- Cs2MnFeS4 in Imm2, -3% biaxial strain in the (001) plane, other dimensions held: optB88-vdW (remark: not the ground state) total magnetic moment per atom 0.53 μ_B/atom
- hcp Ni in P63/mmc, spins alternating (0001) planes: DFT-PBEsol total magnetic moment per atom 0.00 μ_B/atom; vs lab value: Ni (fcc, Fm-3m): saturation moment per atom 0.606 μB (0 K)
- NaNi2O3 in C2/m: PBE+U total magnetic moment per atom 0.50 μ_B/atom
- Ag2Co2Si2O7 in Ama2: DFT (r2SCAN) total magnetic moment per atom 0.00 μ_B/atom
- CeHgSn in P63mc: DFT-PBEsol total magnetic moment per atom 0.34 μ_B/atom
- H12CuSnN2O6 in P-1, +1.5% biaxial strain in the (100) plane: r2SCAN+D3(BJ) total magnetic moment per atom 0.05 μ_B/atom
- Fe3C in Pnma: DFT (r2SCAN) total magnetic moment per atom 1.60 μ_B/atom; vs lab value: saturation moment per atom 1.2 μB (cementite, 291 K, average per Fe atom at 18 C)
- Hf4Fe7Ge6 in Im-3m: DFT-PBE total magnetic moment per atom 0.28 μ_B/atom
- SnCoGe in Pbca: DFT-PBE total magnetic moment per atom 0.00 μ_B/atom
- anti-ThCr2Si2-type Er2BiO2: DFT-PBEsol total magnetic moment per atom 1.13 μ_B/atom
- CdI2-type CoBr2, ↑↓↑↓ spin stacking of (10-10) planes: rev-vdW-DF2 total magnetic moment per atom 0.00 μ_B/atom
- Fe5ZnO8 in F-43m, ε_[111] = -0.5%, uniaxial: DFT-PBEsol (remark: not the ground state) total magnetic moment per atom 0.57 μ_B/atom; vs lab value: unstrained Zn0.5Fe2.5O4 (alloy, spinel, Fd-3m): saturation moment per atom 0.829 μB
- Zn2VGe2 in Imm2: WC total magnetic moment per atom 0.34 μ_B/atom
- Ni2CoPtAl4 in P4/mmm, on the lattice of Ru2CoPtAl4: DFT-PBEsol total magnetic moment per atom 0.04 μ_B/atom
- HfVO4 in P-4m2, P = 20 GPa: rSCAN total magnetic moment per atom 0.17 μ_B/atom
- FeCoB in Ima2: DFT-PBE total magnetic moment per atom 1.04 μ_B/atom
- V6GaGe in Pm-3, +2% equibiaxial strain in (001): DFT-PBEsol total magnetic moment per atom 0.00 μ_B/atom
- Ru2CoNi in P2/m: DFT-PBEsol total magnetic moment per atom 0.34 μ_B/atom
- YCrGe3 in P63/mmc: DFT (r2SCAN) total magnetic moment per atom 0.34 μ_B/atom
- B27 FeB, +2% equibiaxial strain in (001): DFT-PBE total magnetic moment per atom 0.60 μ_B/atom; vs lab value: unstrained FeB (Pnma): saturation moment per atom 0.56 μB (extrapolated to 0 K)
- InVO3 in R3c, ε_[0001] = -1.2%, uniaxial: LAK total magnetic moment per atom 0.40 μ_B/atom
- MnNiCl2I2 in Cm: hybrid DFT (HSE06) total magnetic moment per atom 1.17 μ_B/atom
- NaMgVO4 in Cmcm: DFT (r2SCAN) total magnetic moment per atom 0.00 μ_B/atom
- RuNbO4 in Cmmm, +1.5% shear strain between [001] and [010]: AM05 total magnetic moment per atom 0.14 μ_B/atom